Calculated properties

| compound | space group | method | (ρλ)_max (worst transport axis) [×10⁻¹⁶ Ω m²] | transport spin polarization [%] |
|---|---|---|---|---|
| Ba2Zn3Ga2 | C2/m, monoclinic | DFT (r2SCAN) | 66.7 | 3 |